First-principles data

We ran LAK on r2SCAN geometries on a Ga atom (bonded to 5 O at 1.83 to 2.29 Å) in a-Ga2O3 (defect-free, quenched sample 7) (remark: such values missed their lab check; a learned potential made the glass) and found that its C_Q (e²qQ/h) of ⁷¹Ga is 18.5 MHz.
When an O atom (bonded to 2 In and 1 Ga; 3.99 Å from the defect) at interstitial H (charge -1; as a hydroxyl; nearest metals In at 2.5 Å, Ga at 2.7 Å, In at 2.8 Å, In at 2.8 Å and In at 3.1 Å) in indium gallium oxide (amorphous, 3 In per 1 Ga) is calculated with LAK on r2SCAN geometries (remark: such values missed their lab check; a learned potential made the glass; metals trap two of the electrons, and in HSE06 such forms are almost never as stable as charge +1), the ¹⁷O QCC (C_Q) is 3.96 MHz.
When 2H-WSe2 (P63/mmc) with Cl on 2.08% of the Se sites (6.7×10²⁰ cm⁻³) (bulk layered crystal, periodic array of neutral dopants, at the undoped r2SCAN+rVV10 lattice, no spin-orbit coupling) is calculated with r2SCAN on r2SCAN+rVV10 geometries (remark: not checked against measurements), the dopant-induced shift of the lowest CBM sublevel is -0.116 eV, the spectral weight of the lowest level formed by splitting of the conduction band edge Ec is 46 %, the E(2nd-lowest split CBM level, doped) − E_CBM(undoped) is -0.013 eV and the spectral weight of the second-lowest CBM-derived level is 44 %.
We ran harmonic transition-state theory on RPBE//rev-vdW-DF2 on dissociation of adsorbed SiCl4 into SiCl3* and Cl* on the Ru/Si-terminated (110) surface of CsCl-type RuSi at an O precoverage of 12.3 nm⁻² (0.97 nm² cell) (remark: the surface itself rearranges; the layer rearranges into a lower form than its reference; an adsorbed state may be short-lived; the layer has a lower arrangement that the search missed; counts from the reactant's rearranged layer; the search may have missed a lower arrangement of the layer; may include a further rebuilding of the surface; only an estimate, as no saddle converged; may be too fast, as any rise to the separated fragments isn't counted; DFT didn't follow the whole path; the reactant is unbound in this method, so this means little) and found that its decadic logarithm of the forward rate coefficient in s⁻¹ at 200 °C is -12.2, its decadic logarithm of the forward rate coefficient in s⁻¹ at 300 °C is -7.8 and its decadic logarithm of the forward rate coefficient in s⁻¹ at 400 °C is -4.8.
We ran LAK on r2SCAN geometries on α-Ga2O3 (R-3c) with Ce on 6.25% of the Ga sites (2.6×10²¹ cm⁻³) (periodic array of neutral dopants, at the undoped r2SCAN lattice, no spin-orbit coupling) (remark: not checked against measurements; dopant states pin the Fermi level, so the carrier count is an estimate) and found that its dopant-induced energy shift of the lowest level arising from conduction-band-edge splitting in the majority-spin channel is 0.243 eV, its fraction of the majority-spin conduction-band-edge spectral weight in the lowest of its split levels is 77 %, its energy change from undoped to doped crystal for the second-lowest majority-spin sublevel of the conduction band minimum is 0.457 eV and its share of spectral weight in the second-lowest sublevel of the split CBM, majority spin is 9 %.
When a Ti–Sr defect pair (Ti_Hf–Sr_Hf) in baddeleyite-type hafnium dioxide (charge -1, spin 1/2, about C1 symmetry, nucleus: Hf with 7 O at 2.04 to 2.21 Å, 2.16 Å from the atom with the most spin) is calculated with DD-PBE0 on HSE06 geometries (remark: this charge is never the stable one), the net unpaired spin inside the atomic Voronoi polyhedron is -0.006 electrons.
When the (10-15)[1-210] symmetrical tilt boundary in hexagonal close-packed titanium is calculated with PBEsol + Landauer transport (remark: the same calculation in r2SCAN missed its lab check; its magnetic state is unsure), the spin-up areal resistance is 3.85 fΩ m² and the spin-down resistance-area product is 3.85 fΩ m².
We ran harmonic transition-state theory on RPBE//rev-vdW-DF2 on Mo((CH3)3CN)2(N(CH3)2)2* → Mo((CH3)3CN)2(CH3NCH2)(N(CH3)2)* + H* on Mo(110) with 9.1 CO/nm² preadsorbed (1.75 nm² cell) (remark: may be too fast, as any rise to the separated fragments isn't counted; the reactant is unbound in this method, so this means little) and found that its decadic logarithm of the forward rate coefficient in s⁻¹ at 200 °C is 10.9, its decadic logarithm of the forward rate coefficient in s⁻¹ at 300 °C is 11.4 and its decadic logarithm of the forward rate coefficient in s⁻¹ at 400 °C is 11.7.
We ran binary-encounter-Bethe (BEB) theory on Hartree-Fock orbitals with an ωB97M-V threshold on gaseous SnCl3(dmae) (name: trichloro(2-dimethylaminoethoxo)tin) (remark: this method missed its lab check) and found that its σ_max (total electron-impact ionization) is 25.1 Å².
When the gas-phase dissociative electron attachment e⁻ + Mg(EtCp)F → Mg(EtCp)⁻ + F is calculated with B2GP-PLYP-D3(BJ)//ωB97X-D3(BJ) (remark: not checked against measurements), the thermodynamic threshold energy at 0 K is 5.07 eV.
We ran harmonic transition-state theory on rev-vdW-DF2 on the O-transfer step from adsorbed CH3NC(CH3)O to the Cu(111) surface, CH3NC(CH3)O* → CH3CNCH3* + O* (remark: this method missed its lab check on barriers) and found that its decadic logarithm of the forward rate coefficient in s⁻¹ at 200 °C is -6.3, its decadic logarithm of the forward rate coefficient in s⁻¹ at 300 °C is -3.0, its decadic logarithm of the forward rate coefficient in s⁻¹ at 400 °C is -0.7 and its log10 of the backward rate constant in site⁻¹ s⁻¹ at 300 °C and unit coverages is 7.6.
When Cl on O's site next to Mg on Zr's site in monoclinic ZrO2 in P21/c (charge -2, spin 1/2, on the O site with 3 Zr at a mean 2.09 Å, about C1 symmetry, nucleus: Zr with 7 O at 2.03 to 2.28 Å, 3.98 Å from the atom with the most spin) is calculated with HSE06 (remark: hardly checked against measurements for such a metal; much of the isotropic part may be the PAW potential's error; the isotropic part is numerically unsure by about 3 MHz; the orbital term is left out, and may be large; the isotropic part lacks core polarization), the ⁹¹Zr isotropic hyperfine coupling constant is 5.51 MHz.
When ZnO:P (P63mc, [P] = 2.6×10²¹ cm⁻³, 6.25% of Zn sites) (periodic array of neutral dopants, at the undoped r2SCAN lattice, site symmetry m, no spin-orbit coupling) is calculated with r²SCAN (remark: the same calculation in HSE06 missed its lab check), the calculated electron-induced band gap change in the pristine host (jellium model, equal carrier density) is -0.057 eV, the blue shift of the absorption edge of the undoped host at the same electron concentration in jellium is 1.958 eV, the m*_opt (undoped host + jellium, same electron concentration) is 0.583 m_0 and the unscreened Drude plasma energy with the dopants replaced by jellium at the same free-electron density is 2.50 eV.
When the Sn(OH)3–OIn(OH)2(H2O) cluster model of an oxide of In, Ga, Zn or Sn (cf. IGZO, ITO) with its Sn–O bond cleaved by HF2⁻ in aqueous solution (3 further explicit waters, etchant at 1 mol/L, a path on which the metal first binds the new group) is calculated with LC-ωPBE-D3(BJ)/SMD//B3LYP-D4 (remark: this method missed its lab check; includes the metal's uptake of water; the metal may hold too few waters; forms with a further bridge, which can be much lower, were left out), the free energy of the pre-reaction complex with respect to the isolated reactants at 25 °C is -81.7 kJ/mol, the activation free energy from the separated reactants to the first transition state (Sn–F bond formation) at 25 °C is -55.4 kJ/mol, the ΔG(INT1) at 25 °C relative to separated reactants (scissile bond intact, incoming non-water ligand coordinated to the metal) is -114.1 kJ/mol and the Gibbs energy at 25 °C of the second transition state, where the tin–fluorine bond forms, referenced to infinitely separated reactants is -73.4 kJ/mol.
We ran r²SCAN on a vacancy–Ga defect pair (V_N–Ga_Al) in AlN (aluminium nitride) (net spin 0 μB at charge +3 and 1 μB at charge +2) (remark: such barriers missed their lab check, and real ones can be far lower) and found that its classical thermal barrier for hole capture from the 1D configuration-coordinate model, starting charge state +2 is 0.18 eV and its Marcus barrier for hole capture in charge state +2 is 0.18 eV.
We ran harmonic transition-state theory on r2SCAN+rVV10//rev-vdW-DF2 on the reaction TiCpCl3* → Ti(cyclo[CCHCHCHCH])Cl3* + H* on Al-terminated γ-TiAl(110) precovered with 7.3 CH3 per nm² (1.37 nm² cell) (remark: the same calculation in rev-vdW-DF2 missed its lab check on clean surfaces' barriers; the surface itself rearranges; the energy of spin polarization is rev-vdW-DF2's; the layer rearranges into a lower form than its reference; the barrier may be too high, as the path starts above the reactants' lowest state; counts from the reactant's rearranged layer; the top may be too high, as its layer is in a higher form than the reactant's; a lower path, on which other bonds change too, may exist; the slab's lower magnetic state isn't used; may be too fast, as any rise to the separated fragments isn't counted) and found that its decadic logarithm of the forward rate coefficient in s⁻¹ at 200 °C is -13.7, its decadic logarithm of the forward rate coefficient in s⁻¹ at 300 °C is -9.2 and its decadic logarithm of the forward rate coefficient in s⁻¹ at 400 °C is -6.0.